DFT results

Ni4Ce2GeSi3 in No. 115
functional: r²SCAN
formation energy per atom: -0.78 eV atom⁻¹